Simulation summary

* In6PoO12 (space group R-3, #148): DFT (r2SCAN) computed band gap 1.11 eV
* CoNi2 (space group C2/c, #15): DFT (r2SCAN) bulk modulus 220 GPa
* LaCu2GaSn (space group P4/nmm, #129): DFT (r2SCAN) interband ε2 (0.5 eV) 62, interband ε2 (0.75 eV) 30, interband ε2 (1 eV) 23, interband ε2 (1.25 eV) 18, interband ε2 (1.5 eV) 15, interband ε2 (2 eV) 13
* KAgCr2O7 (space group Pnma): DFT (r2SCAN) electron mass (along b) 1.7 m_e
* τ-Nb2Co21B6: DFT (r2SCAN) energy of formation -0.19 eV per atom
* BaMnH9 (space group P63/mmc, #194): r²SCAN + spin-orbit coupling valence spin splitting 0.00 meV, valence spin splitting coefficient α 0.00 eV Å, conduction spin splitting 0.00 meV, conduction spin splitting coefficient α 0.00 eV Å
* CrNi (space group P4/mmm): DFT (r2SCAN) bulk modulus 159 GPa
* Ca3CeTh2P6 (space group C2/m, #12): r²SCAN+rVV10 electrons per atom (filled shells, Ce 5d) 2.3, electrons per atom (filled shells, Ce 4f) 1.0, band centre from the valence band top (filled shells, Ce 4f) -0.55 eV, electrons per atom (filled shells, Th 6d) 2.5, electrons per atom (filled shells, Th 5f) 0.5, band centre from the valence band top (filled shells, Th 5f) -0.87 eV
* SrCaCrF7 (space group Pnma, #62): r²SCAN+U distance to the next valence band of its spin 0.00 eV, distance to the valence top of the other spin 2.04 eV
* HfPd6Au2 (space group C2/m, #12): DFT (r2SCAN) states at the Fermi level per eV per atom of its element (Hf 5d) 0.36, states at the Fermi level per eV per atom of its element (Pd 4d) 0.28, states at the Fermi level per eV per atom of its element (Au 5d) 0.078
* Si (space group I-43m): r²SCAN shifted to the HSE06 gap refractive index at long wavelengths 3.24, electronic permittivity 10.5, refractive index at 589 nm 3.73, onset of direct absorption at 1 per μm 2.06 eV, computed onset above band gap 0.14 eV, onset of direct absorption at 10 per μm 2.80 eV [lab value: Si (Fd-3m): refractive index = 3.5 (at 1300 nm); Si (diamond, Fd-3m): electronic permittivity = 11.9 (298 K)]
* Sr2FeRuO6 (space group Fm-3m, #225): r²SCAN+U mean Bader charge (Sr) 1.64 e, mean Bader charge (Fe) 1.94 e, mean Bader charge (Ru) 2.12 e, mean Bader charge (O) -1.22 e